Simulation summary

At the DFT (r2SCAN) level, Ga2Y3As2 (space group R-3m, no. 166) shows an E_f of -1.35 eV per atom.
According to DFT (r2SCAN), Zr3LiP4 (space group Pm-3m, no. 221) has a magnetization M of 0.00 μB per atom.
According to r²SCAN+rVV10, HgCuSBr (space group Pna21, no. 33) has an E_f of -0.36 eV per atom.
According to hybrid DFT (HSE06), NbSbO4 (space group C2/c, no. 15) (remark: without LO-TO splitting) has a maximum zone-center phonon frequency (no LO-TO splitting) of 925 cm-1.